## Au1 I1 Rb2 (R-3m)
r2SCAN + SOC results
spin splitting ΔEVB: 0.00 meV
VB spin-splitting coefficient α: 0.00 eV Å
spin-orbit-induced spin splitting in the conduction band: 0.00 meV
k-linear conduction-band spin-splitting coefficient: 0.00 eV Å